DFT results

Formula	Space group	System	Method	Remark	Result
Ca2PdO4	Pbam	Ca on Pd's site, in equilibrium with the phases into which the crystal would decompose	r²SCAN with HSE06 band edges	further charges may be stable	energy of defect formation with the Fermi level at the gap centre 2.30 eV
Ti3Al	P63/mmc	(10-11) surface, ending in TiAl over 2 Ti	r2SCAN	-	vacuum work function 4.01 eV